Computed values

Q: What does DFT (PBEsol) give for LaYAgZn (#216)?
A: The cell parameter a is 7.305 angstrom, the mass per unit volume is 6.833 g/cm^3 and the ⟨dNN⟩ is 3.163 angstrom.